Task: estimate the harmonic transition-state theory on optB88-vdW//rev-vdW-DF2 result for the dissociation of adsorbed SiH3CH3 into adsorbed CH3 and SiH3 on Si-terminated Mo3Si(110) with 5.9 preadsorbed I atoms per nm² (lateral cell area: 1.35 nm²) (remark: the same calculation in rev-vdW-DF2 missed its lab check on clean surfaces' barriers; the layer rearranges into a higher form than its reference, and a lower one may exist).
Answer: log10 of the forward rate constant in s⁻¹ (200 °C) -9.3, log10 of the forward rate constant in s⁻¹ (300 °C) -6.1, log10 of the forward rate constant in s⁻¹ (400 °C) -3.8 and log10 of the reaction probability per collision from the gas (300 °C, if the layer doesn't block it) -18.4

Task: estimate the harmonic transition-state theory on rev-vdW-DF2 result for the reaction IrCp(CO)2* + O* → Ir(cyclo[CCHCHCHCH])(CO)2* + OH* on Ir(111) precovered with 7.4 O per nm² (lateral cell area: 1.61 nm²) (remark: this method missed its lab check on clean surfaces' barriers; may be too fast, as any rise to the separated fragments isn't counted).
Answer: log10 of the forward rate constant in s⁻¹ (200 °C, per site at unit coverages) -5.0, log10 of the forward rate constant in s⁻¹ (300 °C, per site at unit coverages) -1.9 and log10 of the forward rate constant in s⁻¹ (400 °C, per site at unit coverages) 0.3

Q: What does harmonic transition-state theory on r²SCAN+rVV10//rev-vdW-DF2 give for the reaction HfCpCl2* → HfCl2* + (Cp)* on Hf/N-terminated HfN(100) (remark: the same calculation in rev-vdW-DF2 missed its lab check on barriers; a much lower path may exist; DFT didn't follow the whole path)?
A: The log10 of the forward rate constant in s⁻¹ (200 °C) is -1.3, the log10 of the forward rate constant in s⁻¹ (300 °C) is 1.2, the log10 of the forward rate constant in s⁻¹ (400 °C) is 2.9 and the log10 of the backward rate constant in s⁻¹ (300 °C, per site at unit coverages) is 2.9.

Task: estimate the harmonic transition-state theory on optB88-vdW//rev-vdW-DF2 result for the reaction Ti(N(CH3)2)2Cl2* + H* → Ti(N(CH3)2)Cl2* + HN(CH3)2* on Si/Ti-terminated C54-TiSi2(131) (axes a < b < c) (remark: the same calculation in rev-vdW-DF2 missed its lab check on barriers).
Answer: log10 of the forward rate constant in s⁻¹ (200 °C, per site at unit coverages) 0.9, log10 of the forward rate constant in s⁻¹ (300 °C, per site at unit coverages) 3.2, log10 of the forward rate constant in s⁻¹ (400 °C, per site at unit coverages) 4.8 and log10 of the backward rate constant in s⁻¹ (300 °C, per site at unit coverages) -7.2

Q: What does harmonic transition-state theory on rev-vdW-DF2 give for the reaction MoHCp(CO)3* + O* → MoH(cyclo[CCHCHCHCH])(CO)3* + OH* on Mo(110) precovered with 11.4 O per nm² (lateral cell area: 1.75 nm²) (remark: this method missed its lab check on clean surfaces' barriers; a bond is so stretched that an adsorbate may be little more than its pieces; it may split as it lands; the layer rearranges into a lower form than its reference; the layer has a lower arrangement that the search missed; the barrier may be far too high, as the path may not begin at the reactant's lowest pose; the layer rearranges into a higher form than its reference, and a lower one may exist; may be too fast, as any rise to the separated fragments isn't counted)?
A: The log10 of the forward rate constant in s⁻¹ (200 °C, per site at unit coverages) is -12.4, the log10 of the forward rate constant in s⁻¹ (300 °C, per site at unit coverages) is -8.1 and the log10 of the forward rate constant in s⁻¹ (400 °C, per site at unit coverages) is -5.0.

Q: What does harmonic transition-state theory on rev-vdW-DF2 give for the surface reaction RhCl(CO)2* → Rh(CO)2* + Cl* over MnP-structured RhSi(011), Si-terminated, axes b < a < c, with a preadsorbed Rh density of 20.2 per nm² (lateral cell area: 1.58 nm²) (remark: this method missed its lab check on clean surfaces' barriers; the surface itself rearranges; an adsorbed state may be short-lived; it may split as it lands; may be too fast, as any rise to the separated fragments isn't counted)?
A: The log10 of the forward rate constant in s⁻¹ (200 °C) is 11.2, the log10 of the forward rate constant in s⁻¹ (300 °C) is 11.3 and the log10 of the forward rate constant in s⁻¹ (400 °C) is 11.4.

Task: estimate the harmonic transition-state theory on RPBE//rev-vdW-DF2 result for the reaction Ru(CO)4* → Ru(CO)3* + CO* on Ru/Si-terminated CsCl-type RuSi(110) precovered with 16.5 Ru per nm² (0.97 nm² cell) (remark: the program warned about an electronic state; an adsorbed state may be short-lived; it may split as it lands; may be too fast, as any rise to the separated fragments isn't counted).
Answer: log10 of the forward rate constant in s⁻¹ (200 °C) 13.0, log10 of the forward rate constant in s⁻¹ (300 °C) 13.0 and log10 of the forward rate constant in s⁻¹ (400 °C) 13.0

Q: What does harmonic transition-state theory on r²SCAN+rVV10//rev-vdW-DF2 give for the reaction Al(CH3)F2* → Al(CH3)F* + F* on Al-terminated Ni2Al3(10-11) (remark: the same calculation in rev-vdW-DF2 missed its lab check on barriers)?
A: The log10 of the forward rate constant in s⁻¹ (200 °C) is 6.8, the log10 of the forward rate constant in s⁻¹ (300 °C) is 7.9, the log10 of the forward rate constant in s⁻¹ (400 °C) is 8.7, the log10 of the backward rate constant in s⁻¹ (300 °C, per site at unit coverages) is 10.9 and the log10 of the reaction probability per collision from the gas (300 °C) is 0.0.

Task: estimate the harmonic transition-state theory on optB88-vdW//rev-vdW-DF2 result for the reaction Pt(CH3)2(cod)* + O* → Pt(cyclo[CH2CH2CHCHCH2CHCHCH])(CH3)2* + OH* on Pt(111) (cod: 1,5-cyclooctadiene) (remark: the same calculation in rev-vdW-DF2 missed its lab check on barriers).
Answer: log10 of the forward rate constant in s⁻¹ (200 °C, per site at unit coverages) 4.0, log10 of the forward rate constant in s⁻¹ (300 °C, per site at unit coverages) 5.7 and log10 of the forward rate constant in s⁻¹ (400 °C, per site at unit coverages) 6.9

Task: estimate the harmonic transition-state theory on rev-vdW-DF2 result for the reaction CH3CH2I* → CH3CHI* + H* on Ru(0001) precovered with 1.3 PhEt per nm² (1.59 nm² cell, PhEt: ethylbenzene) (remark: this method missed its lab check on clean surfaces' barriers; further bonds break past the saddle).
Answer: log10 of the forward rate constant in s⁻¹ (200 °C) 0.4, log10 of the forward rate constant in s⁻¹ (300 °C) 2.6 and log10 of the forward rate constant in s⁻¹ (400 °C) 4.2

Task: estimate the harmonic transition-state theory on rev-vdW-DF2 result for the reaction Al(dmap)(CH3)* → Al(CH3)* + dmap* on Al/Cu-terminated η2-CuAl(001) (axes b < c < a) (dmap: 1-dimethylamino-2-propoxide) (remark: this method missed its lab check on barriers; DFT didn't follow the whole path).
Answer: log10 of the forward rate constant in s⁻¹ (200 °C) 4.0, log10 of the forward rate constant in s⁻¹ (300 °C) 5.7, log10 of the forward rate constant in s⁻¹ (400 °C) 6.8 and log10 of the backward rate constant in s⁻¹ (300 °C, per site at unit coverages) 7.6

Q: What does harmonic transition-state theory on r²SCAN+rVV10//rev-vdW-DF2 give for the reaction Al(CH3CH(CH2)CH3)2(iPr-amd)* → Al(CH3CH(CH2)CH3)2* + iPr-amd* on Al/Cu-terminated θ-CuAl2(101) (iPr-amd: N,N'-diisopropylacetamidinate) (remark: the same calculation in rev-vdW-DF2 missed its lab check on barriers; the surface itself rearranges)?
A: The log10 of the forward rate constant in s⁻¹ (200 °C) is 8.2, the log10 of the forward rate constant in s⁻¹ (300 °C) is 9.1, the log10 of the forward rate constant in s⁻¹ (400 °C) is 9.7, the log10 of the backward rate constant in s⁻¹ (300 °C, per site at unit coverages) is 4.0 and the log10 of the reaction probability per collision from the gas (300 °C) is -0.9.

Task: estimate the harmonic transition-state theory on r²SCAN+rVV10//rev-vdW-DF2 result for the reaction Al(CH3)2Cl* → Al(CH3)2* + Cl* on Al/Co-terminated CoAl(110) precovered with 6.6 CO per nm² (0.91 nm² cell) (remark: the same calculation in rev-vdW-DF2 missed its lab check on clean surfaces' barriers; the slab's lower magnetic state isn't used; may be too fast, as any rise to the separated fragments isn't counted).
Answer: log10 of the forward rate constant in s⁻¹ (200 °C) 7.3, log10 of the forward rate constant in s⁻¹ (300 °C) 8.2 and log10 of the forward rate constant in s⁻¹ (400 °C) 8.9

Task: estimate the harmonic transition-state theory on RPBE//rev-vdW-DF2 result for AlH2(CH3)(ads) → AlH(CH3)(ads) + H(ads) on RuAl(110) with mixed Al/Ru termination (remark: a bond is so stretched that an adsorbate may be little more than its pieces).
Answer: log10 of the forward rate constant in s⁻¹ (200 °C) 12.1, log10 of the forward rate constant in s⁻¹ (300 °C) 12.2 and log10 of the forward rate constant in s⁻¹ (400 °C) 12.3

Task: estimate the harmonic transition-state theory on rev-vdW-DF2 result for SiH3Cl* → SiH3* + Cl* on Br-precovered, Si-terminated tetragonal MoSi2(112) (6.5 Br/nm²) (lateral cell area: 1.24 nm²) (remark: this method missed its lab check on clean surfaces' barriers; the surface itself rearranges; the layer has a lower arrangement that the search missed; the barrier may be too high, as the path starts above the reactants' lowest state; the layer rearranges into a higher form than its reference, and a lower one may exist).
Answer: log10 of the forward rate constant in s⁻¹ (200 °C) -9.4, log10 of the forward rate constant in s⁻¹ (300 °C) -5.7 and log10 of the forward rate constant in s⁻¹ (400 °C) -3.1

Q: What does harmonic transition-state theory on optB88-vdW//rev-vdW-DF2 give for the elementary step RhCl(CO)2* → Rh(CO)2* + Cl* on Si-covered Rh(211) with 3.7 preadsorbed Si atoms per nm² (lateral cell area: 1.07 nm²) (remark: the same calculation in rev-vdW-DF2 missed its lab check on clean surfaces' barriers; a bond is so stretched that an adsorbate may be little more than its pieces; a ligand is bound by another atom than usual; an adsorbed state may be short-lived; it may split as it lands; no saddle, as the path falls straight to the products; may be too fast, as any rise to the separated fragments isn't counted)?
A: The log10 of the forward rate constant in s⁻¹ (200 °C) is 11.9, the log10 of the forward rate constant in s⁻¹ (300 °C) is 11.9 and the log10 of the forward rate constant in s⁻¹ (400 °C) is 11.9.